First-principles data

With r2SCAN, we obtain for Cd4ZnS3Se2(010) (Cm, #8) (4.1 Å film) a specific surface energy of 0.3 J m⁻².
Calculations on Ir-site Ag (AgIr) in ScHfIr2 (P4/mmm, #123) (1 in 16) with HSEsol yield an electronic density of states near the Fermi level (within about 0.4 eV) of 0.350 states/eV per atom.
With PBEsol, we obtain for LaYSb (P4/nmm, #129) a bulk modulus of 61 GPa.
Calculations on Al4PSb3 (R3m) with r2SCAN+D4 yield a computed width of the largest electronic gap close to EF of 0.692 eV and a computed gap between the highest occupied and lowest unoccupied levels of 0.692 eV.
With r2SCAN, we obtain for a neutral Mo-on-V antisite in TaVMoC2 (R3m) (35-atom cell) an electronic density of states near the Fermi level (within about 0.4 eV) of 0.579 states/eV per atom.
Calculations on N-site Ge (GeN) (site 5 of 7) in In6AlN7 (R3m, #160) (3.57% Ge) with r2SCAN yield a unit-cell parameter a of 3.484 angstrom, a unit cell dimension c of 60.71 angstrom, a ⟨d⟩ from the doped site to its 4 NNs of 2.469 angstrom and a relative change in volume per atom of 2.301 %.
With HSE06, we obtain for N-site O (ON) (next to 1 Al and 5 Sc) in YSc3Al2N6 (Cm, #8) (8.33% O) a computed width of the largest electronic gap close to EF of 1.624 eV and a computed gap between the highest occupied and lowest unoccupied levels of 0.000 eV.
With MS-B86bl, we obtain for CsKAgSb (Ama2, #40) a CBM effective mass of 0.64 m_0.
Calculations on In-site Tl (TlIn) in InGaSe2 (Pmma, #51) (1 in 8) with r2SCAN+D3(BJ) yield a unit-cell parameter a of 16.69 angstrom, a lattice parameter b of 3.892 angstrom, a unit cell dimension c of 6.781 angstrom, a ⟨d⟩ from the doped site to its 4 NNs of 2.726 angstrom and a relative change in volume per atom of 0.384 %.
With optB88-vdW, we obtain for a 2D sheet of Nb2Se3 (P3m1, #156) (1 layer) an electronic density of states near the Fermi level (within about 0.2 eV) of 0.493 states/eV per atom.
Calculations on Ca8Zn6CdIn (Cmmm) with N12 (remark: doubtful: it includes the strain energy of another functional's geometry) yield an energy relative to the composition-weighted average of Ca4Zn3In and Ca4Zn3Cd in their I4/mmm forms of 0.724 meV per atom.
With OFR2, we obtain for TiWRu3Co3 (P-4m2, #115) an electronic density of states near the Fermi level (within about 0.4 eV) of 1.089 states/eV per atom.
With r2SCAN, we obtain for Bi-site Pt (PtBi) in rhombohedral BiAlO3 (1 in 8) a cell spin magnetic moment of 1 Bohr magnetons and a largest single-site spin moment (m_max) of 0.491 Bohr magnetons.
Calculations on CaAlGaB2O7 (R3c, #161) with BEEF-vdW (remark: doubtful: it includes the strain energy of another functional's geometry) yield an E_form of -2.7 eV atom⁻¹.
With AM05, we obtain for Te-site Sb (SbTe) (site 1 of 2) in Pb5SSe2Te2 (Fmm2, #42) (1 in 6) (remark: doubtful: it includes the strain energy of another functional's geometry) a ΔE_sub of 1.1 eV.
With HSE06, we obtain for Ge2SeO3 (P21, #4) an energy relative to the composition-weighted average of GeO2 and GeSe2 in their P41212 forms of 57.31 meV per atom.
With PBEsol, we obtain for MgY2Se3 (I4/mmm, #139) a bulk modulus of 78 GPa.
Calculations on Si4CGe3(100) (I-42m, #121) (7.9 Å film) with PBEsol yield a workfunction of 4.8 eV.
With r2SCAN+SOC, we obtain for Y3AgZn2(101) (P4/mmm, #123) (10.1 Å film) a specific surface energy of 1.4 J m⁻².
Calculations on Ba2MgAu4Si3 (P-4m2, #115) with r2SCAN yield a unit-cell parameter a of 4.565 angstrom and a unit cell dimension c of 10.51 angstrom.
With rVV10, we obtain for Pt-site Sb (SbPt) (next to 3 Pt and 3 Te) in Pt2Te3 (R-3m, #166) (1 in 16) a ΔE_sub of 1.2 eV.
With HSE06, we obtain for D019 Co3Pt an electronic density of states near the Fermi level (within about 0.2 eV) of 0.343 states/eV per atom, a spin polarisation near the Fermi level of -50.62 % and a largest single-site spin moment (m_max) of 2.168 Bohr magnetons.
Calculations on Sn-site Al (AlSn) in Pd6SnBi2 (Cm, #8) (1 in 4) with r2SCAN yield a unit-cell parameter a of 5.704 angstrom, a lattice parameter b of 5.704 angstrom, a unit cell dimension c of 10.97 angstrom, a ⟨d⟩ from the doped site to its 12 NNs of 2.774 angstrom and a relative change in volume per atom of -0.894 %.
With HISS, we obtain for Ca2Pd2Cu(100) (Immm, #71) (8.5 Å film) a workfunction of 3.0 eV.